Formula	Space group	Theory	Result
NiRu2IrAl4	R-3m	r²SCAN	modulus of the ruthenium nuclear quadrupole coupling e²Qq/h 5.90 MHz; highest Ru NQR frequency 1.77 MHz
Zr4Re2N	Fd-3m	r²SCAN	modulus of the nitrogen nuclear quadrupole coupling e²Qq/h 0.281 MHz; highest N NQR frequency 0.211 MHz
trigonal BaCu2GeSe4	P3121	r2SCAN+rVV10	modulus of the copper nuclear quadrupole coupling e²Qq/h 8.66 MHz; highest Cu NQR frequency 4.68 MHz; principal component of the electric field gradient at the germanium site -1.39 ×10²¹ V/m²; quadrupole asymmetry parameter for germanium 0.57; modulus of the germanium nuclear quadrupole coupling e²Qq/h 6.61 MHz; highest Ge NQR frequency 1.07 MHz
monoclinic Y4NiGa	P21/m	r²SCAN	modulus of the gallium nuclear quadrupole coupling e²Qq/h 13.2 MHz; highest Ga NQR frequency 7.14 MHz
monoclinic NaUVO5	C2/c	r2SCAN+U	modulus of the vanadium nuclear quadrupole coupling e²Qq/h 6.38 MHz; highest V NQR frequency 1.37 MHz
tetragonal Cs2BaU2O7	I4/mmm	r2SCAN+U	modulus of the barium nuclear quadrupole coupling e²Qq/h 9.72 MHz; highest Ba NQR frequency 4.86 MHz
orthorhombic Ca2NiIrSn2	Ibam	r²SCAN	modulus of the nickel nuclear quadrupole coupling e²Qq/h 12.8 MHz; highest Ni NQR frequency 6.39 MHz; principal component of the electric field gradient at the tin site -1.23 ×10²¹ V/m²; quadrupole asymmetry parameter for tin 0.20
orthorhombic CaNiSnO(PO4)2	Pnma	r2SCAN+U	modulus of the nickel nuclear quadrupole coupling e²Qq/h 19.9 MHz; highest Ni NQR frequency 10.4 MHz; principal component of the electric field gradient at the tin site -15.4 ×10²¹ V/m²; quadrupole asymmetry parameter for tin 0.23
monoclinic GaVI4	P2/m	r2SCAN+U+rVV10	modulus of the vanadium nuclear quadrupole coupling e²Qq/h 0.542 MHz; highest V NQR frequency 0.115 MHz
monoclinic C5H4ClNO3S	P21/c	r2SCAN+rVV10	modulus of the sulfur nuclear quadrupole coupling e²Qq/h 4.45 MHz; highest S NQR frequency 2.32 MHz; principal component of the electric field gradient at the chlorine site 36.1 ×10²¹ V/m²; quadrupole asymmetry parameter for chlorine 0.26; modulus of the chlorine nuclear quadrupole coupling e²Qq/h 71.3 MHz; highest Cl NQR frequency 36.1 MHz
trigonal MgInPuCl6	P-31c	r2SCAN+U	modulus of the indium nuclear quadrupole coupling e²Qq/h 17.6 MHz; highest In NQR frequency 2.91 MHz; principal component of the electric field gradient at the chlorine site -5.04 ×10²¹ V/m²; quadrupole asymmetry parameter for chlorine 0.15; modulus of the chlorine nuclear quadrupole coupling e²Qq/h 9.95 MHz; highest Cl NQR frequency 4.99 MHz
InTaS2	P63/mmc	r2SCAN+rVV10	modulus of the tantalum nuclear quadrupole coupling e²Qq/h 647 MHz; highest Ta NQR frequency 139 MHz; principal component of the electric field gradient at the sulfur site -0.49 ×10²¹ V/m²; quadrupole asymmetry parameter for sulfur 0.00; modulus of the sulfur nuclear quadrupole coupling e²Qq/h 0.825 MHz; highest S NQR frequency 0.413 MHz
trigonal MnRhIrO6	P-31c	r2SCAN+U	modulus of the oxygen nuclear quadrupole coupling e²Qq/h 4.74 MHz; highest O NQR frequency 1.41 MHz
orthorhombic GaOCl	Pmmn	r2SCAN+rVV10	modulus of the oxygen nuclear quadrupole coupling e²Qq/h 2.51 MHz; highest O NQR frequency 0.746 MHz; principal component of the electric field gradient at the chlorine site -12.3 ×10²¹ V/m²; quadrupole asymmetry parameter for chlorine 0.24; modulus of the chlorine nuclear quadrupole coupling e²Qq/h 24.4 MHz; highest Cl NQR frequency 12.3 MHz
tetragonal Sc2RuAg	P4/mmm	r²SCAN	modulus of the ruthenium nuclear quadrupole coupling e²Qq/h 78.1 MHz; highest Ru NQR frequency 23.4 MHz; principal component of the electric field gradient at the silver site -3.70 ×10²¹ V/m²; quadrupole asymmetry parameter for silver 0.00
triclinic CaVP2O7	P-1	r2SCAN+U	modulus of the vanadium nuclear quadrupole coupling e²Qq/h 1.21 MHz; highest V NQR frequency 0.253 MHz
orthorhombic LaMgGe	Pnma	r²SCAN	modulus of the magnesium nuclear quadrupole coupling e²Qq/h 3.22 MHz; highest Mg NQR frequency 0.914 MHz; principal component of the electric field gradient at the germanium site 8.26 ×10²¹ V/m²; quadrupole asymmetry parameter for germanium 0.04; modulus of the germanium nuclear quadrupole coupling e²Qq/h 39.2 MHz; highest Ge NQR frequency 6.53 MHz
tetragonal MoRh6Ga	P4/mmm	r²SCAN	modulus of the gallium nuclear quadrupole coupling e²Qq/h 4.34 MHz; highest Ga NQR frequency 2.17 MHz
trigonal Ac2O2(CN2)	P-3m1	r²SCAN	modulus of the oxygen nuclear quadrupole coupling e²Qq/h 0.228 MHz; highest O NQR frequency 0.068 MHz; principal component of the electric field gradient at the nitrogen site 1.35 ×10²¹ V/m²; quadrupole asymmetry parameter for nitrogen 0.00; modulus of the nitrogen nuclear quadrupole coupling e²Qq/h 0.668 MHz; highest N NQR frequency 0.501 MHz
orthorhombic LaMg14Ni	Amm2	r²SCAN	modulus of the nickel nuclear quadrupole coupling e²Qq/h 11.5 MHz; highest Ni NQR frequency 6.05 MHz
LaNiCN	P4/nmm	r²SCAN	modulus of the nickel nuclear quadrupole coupling e²Qq/h 9.66 MHz; highest Ni NQR frequency 4.83 MHz; principal component of the electric field gradient at the carbon site -1.03 ×10²¹ V/m²; quadrupole asymmetry parameter for carbon 0.00; principal component of the electric field gradient at the nitrogen site 2.04 ×10²¹ V/m²; quadrupole asymmetry parameter for nitrogen 0.00
tetragonal Al2SbAs	P-4m2	r2SCAN+rVV10	modulus of the antimony nuclear quadrupole coupling e²Qq/h 52.6 MHz; highest Sb NQR frequency 15.8 MHz; principal component of the electric field gradient at the arsenic site -2.72 ×10²¹ V/m²; quadrupole asymmetry parameter for arsenic 0.00; modulus of the arsenic nuclear quadrupole coupling e²Qq/h 20.5 MHz; highest As NQR frequency 10.2 MHz
rhombohedral LaNiRhGa	R3m	r²SCAN	modulus of the nickel nuclear quadrupole coupling e²Qq/h 18.5 MHz; highest Ni NQR frequency 9.25 MHz; principal component of the electric field gradient at the rhodium site 10.8 ×10²¹ V/m²; quadrupole asymmetry parameter for rhodium 0.00; principal component of the electric field gradient at the gallium site 10.9 ×10²¹ V/m²; quadrupole asymmetry parameter for gallium 0.00
tetragonal Zr2Rh5ZnB2	P4/mbm	r²SCAN	modulus of the zinc nuclear quadrupole coupling e²Qq/h 4.95 MHz; highest Zn NQR frequency 1.48 MHz; principal component of the electric field gradient at the boron site -0.36 ×10²¹ V/m²; quadrupole asymmetry parameter for boron 0.52; modulus of the boron nuclear quadrupole coupling e²Qq/h 0.349 MHz; highest B NQR frequency 0.182 MHz
monoclinic NiCu2Au2	C2/m	r²SCAN	modulus of the copper nuclear quadrupole coupling e²Qq/h 3.47 MHz; highest Cu NQR frequency 1.98 MHz
hexagonal BaLa2Cu6	P6/mmm	r²SCAN	modulus of the lanthanum nuclear quadrupole coupling e²Qq/h 22.4 MHz; highest La NQR frequency 4.80 MHz; principal component of the electric field gradient at the copper site 5.38 ×10²¹ V/m²; quadrupole asymmetry parameter for copper 0.44; modulus of the copper nuclear quadrupole coupling e²Qq/h 28.6 MHz; highest Cu NQR frequency 14.8 MHz
perovskite CaHfS3	-	r²SCAN	modulus of the hafnium nuclear quadrupole coupling e²Qq/h 352 MHz; highest Hf NQR frequency 71.6 MHz
rhombohedral CeSc(BO3)2	R-3	r2SCAN+U	modulus of the boron nuclear quadrupole coupling e²Qq/h 2.67 MHz; highest B NQR frequency 1.34 MHz; principal component of the electric field gradient at the oxygen site -5.32 ×10²¹ V/m²; quadrupole asymmetry parameter for oxygen 0.91; modulus of the oxygen nuclear quadrupole coupling e²Qq/h 3.29 MHz; highest O NQR frequency 0.884 MHz
KNaIrF6	P312	r²SCAN	modulus of the sodium nuclear quadrupole coupling e²Qq/h 1.68 MHz; highest Na NQR frequency 0.841 MHz; principal component of the electric field gradient at the fluorine site 16.5 ×10²¹ V/m²; quadrupole asymmetry parameter for fluorine 0.24
hexagonal Sr5In2Al3Sn	P-6m2	r²SCAN	modulus of the aluminum nuclear quadrupole coupling e²Qq/h 2.31 MHz; highest Al NQR frequency 0.684 MHz; principal component of the electric field gradient at the tin site 3.75 ×10²¹ V/m²; quadrupole asymmetry parameter for tin 0.00
orthorhombic WMoNiRu	Pmmm	r²SCAN	modulus of the ruthenium nuclear quadrupole coupling e²Qq/h 31.6 MHz; highest Ru NQR frequency 9.49 MHz
tetragonal Ti2Fe3Al	P4/mmm	r²SCAN	modulus of the aluminum nuclear quadrupole coupling e²Qq/h 3.77 MHz; highest Al NQR frequency 1.13 MHz